## disilicon dinitride oxide [No. 36], W at an interstitial site (W_i)
DD-RSH-CAM results
remark: a lower state may be missing; spin-orbit coupling matters here, and is left out; less sure for a partly filled d or f shell; the host's gap may be too wide; this method missed its lab check
triple donor level (2+/3+) above Ev: 2.40 eV
triple donor level (2+/3+) below Ec: 5.71 eV
double donor level (+/2+) above Ev: 4.25 eV
double donor level (+/2+) below Ec: 3.86 eV
donor level (0/+) above Ev: 4.54 eV
donor level (0/+) below Ec: 3.57 eV